Calculated properties

Task: estimate the PET-MAD-S 1.6 (machine-learned potential) result for the (11-20) surface of Pb2CdSeTe2 in P3m1 (6.6 Å film).
Answer: surface energy 0.37 J/m²

Task: estimate the r²SCAN result for the (010) facet of Ag7Au2Ga2 in C2/m, #12 (8.0 Å film).
Answer: surface energy 1.11 J/m²

Task: estimate the PBEsol result for the (110) facet of CoV10 in C2/m, #12 (7.7 Å film).
Answer: surface energy 3.12 J/m²

Q: What does r²SCAN+D3(BJ)-ATM give for the (100) facet of CdNa2O4Ti in I-4, #82 (7.6 Å film)?
A: The surface energy is 1.11 J/m².

Task: estimate the LDA result for the (110) facet of MgNi2Zr in Fm-3m, #225 (8.7 Å film) (remark: doubtful: it includes the strain energy of another functional's geometry).
Answer: surface energy 1.71 J/m²

Task: estimate the HSE06 result for the (010) facet of Ca2LaO6Ta in C2/m, #12 (5.9 Å film).
Answer: surface energy 0.92 J/m²

Task: estimate the PBEsol result for the (010) facet of AuPt2Zn6 in C2/m, #12 (3.8 Å film).
Answer: surface energy 1.29 J/m²

Q: What does MS-B86bl give for the (100) facet of B2BaIrRh in I-4m2, #119 (5.8 Å film) (remark: doubtful: it includes the strain energy of another functional's geometry)?
A: The surface energy is 1.57 J/m².

Task: estimate the r²SCAN+rVV10 result for the (110) facet of OZn in I4cm, #108 (9.0 Å film) (remark: doubtful: it includes the strain energy of another functional's geometry).
Answer: surface energy 1.20 J/m²

Q: What does vdW-DF give for the (11-20) surface of AlB3P2As2 in P3m1 (8.4 Å film) (remark: doubtful: it includes the strain energy of another functional's geometry)?
A: The surface energy is 0.44 J/m².

Task: estimate the HSE06 result for the (11-20) facet of C4NbSiTi2 in P3m1, #156 (6.5 Å film) (remark: doubtful: it includes the strain energy of another functional's geometry).
Answer: surface energy 1.97 J/m²

Q: What does r²SCAN+SOC give for the (110) facet of SeTe2Y3 in I4/mmm, #139 (8.9 Å film) (remark: doubtful: it includes the strain energy of another functional's geometry)?
A: The surface energy is 0.44 J/m².

Q: What does PET-OMAD-S+D3(BJ) (machine-learned potential) give for the (010) facet of Al4As4InP in Cm, #8 (8.1 Å film)?
A: The surface energy is 1.01 J/m².

Task: estimate the r²SCAN result for the (100) surface of Cs2TlSb in Imm2 (9.2 Å film).
Answer: surface energy 0.22 J/m²

Q: What does PBEsol give for the (110) facet of HRu in Fm-3m, #225 (5.6 Å film)?
A: The surface energy is 2.63 J/m².

Q: What does r²SCAN+rVV10 give for the (010) facet of orthorhombic-I O2Zr (15.1 Å film) (remark: doubtful: it includes the strain energy of another functional's geometry)?
A: The surface energy is 2.14 J/m².
Measurements on O2Zr (monoclinic, P21/c) find a mean surface energy of 2.9 J/m² (surface enthalpy, hydrated surface, averaged over facets, calorimetry on nanoparticles).

Task: estimate the r²SCAN result for the (110) facet of Mg3Sr4Zn2 in C2/m, #12 (17.0 Å film).
Answer: surface energy 0.67 J/m²

Task: estimate the HSE06 result for the (001) surface of Ti2ZnO in Cmcm (10.3 Å film) (remark: doubtful: it includes the strain energy of another functional's geometry).
Answer: surface energy 1.35 J/m²

Task: estimate the PBEsol result for the (11-20) facet of Mg3Rh4Ti in R-3m, #166 (4.3 Å film).
Answer: surface energy 1.78 J/m²

Task: estimate the r²SCAN result for the (10-10) facet of As2Cs5Cu in R-3m, #166 (5.3 Å film).
Answer: surface energy 0.22 J/m²

Q: What does SevenNet-l3i5 (machine-learned potential) give for the (100) facet of Se4SnTa2 in Imm2, #44 (5.1 Å film)?
A: The surface energy is 0.61 J/m².

Task: estimate the PET-OMat-S (machine-learned potential) result for the (101) facet of AgY3Zn2 in P4/mmm, #123 (6.7 Å film).
Answer: surface energy 1.12 J/m²

Q: What does PBEsol give for the (010) facet of AgIn2Ni in Imm2, #44 (4.3 Å film) (remark: doubtful: the cells may differ in a second way, such as a distortion that only some of them made, so their differences needn't come from the stated change)?
A: The surface energy is 0.98 J/m².

Q: What does r²SCAN give for the (110) facet of O6PtRa2Sr in Fm-3m, #225 (9.1 Å film)?
A: The surface energy is 1.04 J/m².